First-principles data

DFT-HSE06 predicts that tetragonal ordered Sn$_{0.5}$Si$_{0.5}$O$_2$ in I4$_1$/amd has a calculated VBM–CBM gap of 4.2 eV.